Computed values

| Compound | Space group | Case | Method | Remark | Result | experiment |
|---|---|---|---|---|---|---|
| rhombohedral TiTaCN | R3m, no. 160 | (11-20) surface, 6.1 Å thin film | BLYP | doubtful: it includes the strain energy of another functional's geometry | surface energy 2.56 J/m² | - |
| Ti5CN4 | I4/m | - | DFT-PBE | - | density of states within about 0.4 eV of the Fermi level 0.384 states/eV per atom | - |
| bcc Fe | Im-3m, no. 229 | (111) surface, 4.1 Å thin film | DFT-PBEsol | - | work function 3.57 eV | work function = 4.81 eV (bcc, single crystal, (111) face, photoemission) |
| fcc Ti | - | (001) surface, 10.3 Å thin film | CHGNet 0.3.0 (machine-learned potential) | - | surface energy 0.82 J/m² | Ti (phase not stated): mean surface energy = 1.69 J/m² (at melting point) |
| tetragonal CuPtAl$_6$ | P4/mmm, no. 123 | - | DFT-PBEsol | - | density of states within about 0.4 eV of the Fermi level 0.368 states/eV per atom | - |
| rhombohedral NaLiNb$_2$O$_6$ | R3, no. 146 | neutral Li vacancy, 40-site supercell | DFT-PBEsol | - | net spin moment of the cell 0.969 μB; largest spin moment on one atom 0.070 μB | - |
| orthorhombic TiIrO$_4$ | Cmmm, no. 65 | - | DFT (LDA) | - | density of states within about 0.2 eV of the Fermi level 0.373 states/eV per atom | - |
| TiSe | Pnma | (010) surface, 6.8 Å film | DFT-PBE | - | calculated band gap 0.00 eV | - |